Computed values

Calculations on *Mo(CH2CHCHCH2)3 → *Mo(CH2CHCHCH2)2(CH2CHCHCH) + *H over Mo(110) with optB88-vdW//rev-vdW-DF2 (remark: this method puts whole depositions too far uphill) yield an energy change of the surface reaction, each species adsorbed on its own of -1.20 eV.
With r2SCAN on r2SCAN+rVV10 geometries, we obtain for the reaction Si-O + H2 → Si-H + H-O of one molecule with one Si-O bond in amorphous SiO2 (mean over 3 typical bonds) (remark: the same calculation in r2SCAN+rVV10 missed its lab check on reaction energies; a learned potential made the glass) a ΔrE relative to the infinitely separated molecule and glass, negative if exoergic of 1.61 eV.
With RPBE//rev-vdW-DF2, we obtain for the surface step CH2C* + O* → CHC* + OH* on the (111) face of rhodium (remark: not checked against measurements) an energy change of the surface reaction, each species adsorbed on its own of 0.79 eV.
With RPBE//rev-vdW-DF2, we obtain for the surface step IrCl(CO)3* + O* → IrCl(CO)2* + CO2* on the (111) face of iridium (remark: this method puts whole depositions too far uphill) an energy change of the surface reaction, each species adsorbed on its own of -0.42 eV.
Calculations on the reaction Si(nPr)(OMe)3 → C6H15O3Si* + H* (by C-H scission; Si(nPr)(OMe)3 = trimethoxy(propyl)silane) on bare TiSi2 (C54) (001) (1.57 nm² cell) with optB88-vdW//r2SCAN+rVV10 (remark: not checked against measurements; the slab has a lower form) yield a reaction energy to the adsorbed products, relative to the separated reactants of -1.16 eV.
Calculations on the surface step CHCHCHC* + O* → CCHCHC* + OH* on the (0001) face of ruthenium with optB88-vdW//rev-vdW-DF2 (remark: not checked against measurements) yield an energy change of the surface reaction, each species adsorbed on its own of 0.48 eV.
Calculations on the reaction O-H* + Ru(tmm)(CO)3 → O-Ru(CO)3(tmm·H)* (Ru(tmm)(CO)3 = tricarbonyl(trimethylenemethane)ruthenium) at a full inhibitor layer of acetylacetone (enol) (bound by Hacac + OH* → C5H7O2* + H2O; 3.3 per nm²), less one molecule per cell, on a-HfO2 (6.7 OH/nm²) (1.19 nm² cell) with optB88-vdW//r2SCAN+rVV10 (remark: not checked against measurements; one patch of a glass that a learned potential made) yield a reaction energy to the adsorbed products, relative to the separated reactants of 0.66 eV.
Calculations on the reaction O-H* + MoO2Cl2 → O-MoOCl2(OH)* on a-TiO2 (4.1 OH/nm²) (1.46 nm² cell) with ωB97M-V//r2SCAN+rVV10 (remark: not checked against measurements; one patch of a glass that a learned potential made) yield a reaction energy to the adsorbed products, relative to the separated reactants of -1.10 eV.
Calculations on the step NH2* + O* → NH* + OH* on the Ru/Si-terminated (110) facet of RuSi in the CsCl structure with rev-vdW-DF2 (remark: not checked against measurements) yield an energy change of the surface reaction, each species adsorbed on its own of 0.03 eV.
Calculations on the elementary step Si3H8* → SiH3SiH2* + SiH3* over the Si termination of CoSi2(111) covered by an additional 16.1 Si atoms per nm² (1.12 nm² cell) with optB88-vdW//rev-vdW-DF2 (remark: not checked against measurements) yield an energy change of the surface reaction, each species adsorbed on its own of -1.15 eV.